First-principles data

Task: estimate the HSE06 ΔSCF on r2SCAN geometries result for Ge on Si's site next to Ti on Si's site in 4H-SiC (space group P63mc) (4H polytype, charge 0, on the Si site with 4 C at 1.89 to 1.90 Å and the Si site with 4 C at 1.88 to 1.89 Å, atom: Ge with 4 C at 1.95 to 1.97 Å, part of the defect) (remark: such values missed their lab check).
Answer: Ge 2p core-level binding energy shift relative to substitutional Ge on the Si site in charge state 0 0.01 eV